DFT (PBEsol) run on Ni2AgIn2 (space group P3m1), (11-20) surface, 4.3 Å film finished: electron work function = 4.39 eV
DFT (r2SCAN) run on Ru5Ir (space group P-62m), (10-10) surface, 4.0 Å film finished: electron work function = 4.37 eV
hybrid DFT (HSE06) run on In6Ga2TeSe7, Si substituting for In (site 3 of 6) in a sheet, 1 in 12 (remark: doubtful) finished: electron work function = 3.75 eV
MGGAC run on (010) V5Si surface (space group Cmmm, no. 65), slab thickness = 6.1 Å finished: electron work function = 5.28 eV
r2SCAN+D3(BJ) run on Ni2PTe2 (space group P6_3/mmc, no. 194), sheet, 2 ML finished: electron work function = 4.45 eV
DFT (PBEsol) run on KPtF6 (potassium hexafluoroplatinate(V)), (11-20) film, ~7 Å thick finished: electron work function = 8.28 eV
DFT (LDA) run on (10-10) Pt2NiAl4 surface (space group R-3m, no. 166), slab thickness = 3.6 Å finished: electron work function = 4.15 eV
HISS run on Co2Pt2Cu (space group Imm2), (010) surface, 3.6 Å film (remark: doubtful) finished: electron work function = 4.68 eV